[optB88-vdW//rev-vdW-DF2] the reaction cyclo[C(CH2CH)CH(O)CHCHCHCH]* + O* → cyclo[C(CHCH)CH(O)CHCHCHCH]* + OH* on Ru(10-11) (remark: the same calculation in rev-vdW-DF2 missed its lab check): activation barrier from reactants adsorbed at infinite separation = 1.41 eV
[r2SCAN] Si (Fd3̄m), stretched equally in all directions within (110), thickness unconstrained: change in volume when biaxially strained by 12% = 21.7 %, change in volume when biaxially strained by 14% = 25.9 %, change in volume when biaxially strained by 16% = 30.3 %, change in volume when biaxially strained by 18% = 34.5 %, change in volume when biaxially strained by 20% = 38.8 %, change in volume when biaxially strained by 22% = 43.1 %
[r2SCAN] amorphous In-Zn oxide (In:Zn = 2:1), In atom (neighbours O at 2.10, 2.14, 2.18, 2.30 and 2.50 Å; H at 1.83 Å; nearest metal In at 3.17 Å; 1.83 Å from the defect) at an O vacancy holding two H (charge +2; as one H on metal and a hydroxyl; the missing O was bonded to 4 In; nearest metals In at 2.1 Å, In at 2.2 Å, In at 2.7 Å, In at 3.1 Å and In at 3.5 Å) (remark: such values missed their lab check, which had only other elements; a learned potential made the glass): ¹¹⁵In C_Q = 358 MHz, EFG tensor asymmetry = 0.22
[rev-vdW-DF2] reaction Ti(CH3CH(CH3)O)4(NH)* + H* → Ti(CH3CH(CH3)O)3(NH)* + CH3CH(CH3)OH* on N/Ti-terminated TiN(100) (remark: this method missed its lab check; the saddle is only one stage's, and another may be higher; DFT didn't follow the whole path): activation barrier from reactants adsorbed at infinite separation = 0.81 eV
[r2SCAN+rVV10] individual Cu ad-atom on Cu(111) whose topmost layer has one in four atoms replaced by Sb (remark: the added element's arrangement is assumed): energy change when the adatom swaps with a surface atom = -0.551 eV
[optB88-vdW//rev-vdW-DF2] adlayer of TiCp on Si-terminated TiSi(210) (axes b < c < a), cell cross-section 1.95 nm^2 (remark: not checked against measurements): average formation energy per adsorbate at a coverage of 0.5 nm⁻², relative to bulk Ti and gas-phase CH₄ and H₂ = 4.20 eV, average formation energy per adsorbate at a coverage of 1.0 nm⁻², relative to bulk Ti and gas-phase CH₄ and H₂ = 4.14 eV, average formation energy per adsorbate at a coverage of 1.5 nm⁻², relative to bulk Ti and gas-phase CH₄ and H₂ = 4.15 eV, average formation energy per adsorbate at a coverage of 2.1 nm⁻², relative to bulk Ti and gas-phase CH₄ and H₂ = 4.15 eV, average formation energy per adsorbate at a coverage of 2.6 nm⁻², relative to bulk Ti and gas-phase CH₄ and H₂ = 4.14 eV, average formation energy per adsorbate at a coverage of 3.1 nm⁻², relative to bulk Ti and gas-phase CH₄ and H₂ = 4.13 eV
[HSE06 on r2SCAN geometries] underdense amorphous InGaZnO₄ of density 5.53 g/cm³, In atom (bonded to 5 O; 2.52 Å from the defect) at interstitial H (charge -1; as a hydroxyl; nearest metals In at 2.5 Å, In at 2.7 Å, Ga at 2.9 Å, In at 3.0 Å and Ga at 3.0 Å) (remark: such values missed their lab check, which had only other elements; a learned potential made the glass; it may ionize in a larger cell; metals trap two of the electrons, and in HSE06 such forms are almost never as stable as charge +1; the sign means little, as η is near 1): ¹¹⁵In C_Q = -228 MHz
[r2SCAN+rVV10] NaCl-type AlN with O substituting 12.5% of the anions, charge-balanced by vacancies on 4.17% of the cation sites, unstrained Al₄₆N₄₂O₆ supercell: mean Bader charge on Al atoms = 2.55 e, mean Bader charge on N atoms = -2.54 e, mean Bader charge on O atoms = -1.77 e